Formula & Symmetry & Functional & Result \\
\hline
InAlN2 & Pmc21 & DFT (r2SCAN) & shear modulus 85 GPa; Young's modulus (Y) 220 GPa \\
Fe8Ga & R-3 & DFT (r2SCAN) & computed bandgap 0.00 eV \\
MgHgCd$_{2}$S$_{4}$ & I-42m, tetragonal & r2SCAN+rVV10 & shear modulus 16 GPa; Young's modulus (Y) 45 GPa \\
SrAl$_{2}$Se$_{4}$ & C2/c, monoclinic & DFT (r2SCAN) & formation energy from the elements -1.37 eV atom⁻¹ \\